Simulation summary

[GGA-PBE] Y6TeO12 (space group #148) (remark: doubtful): average distance from the Te site to its 6 nearest neighbors = 1.982 Å
[GGA-PBE] ZnTeO4 (space group #13): average distance from the Te site to its 6 nearest neighbors = 1.978 Å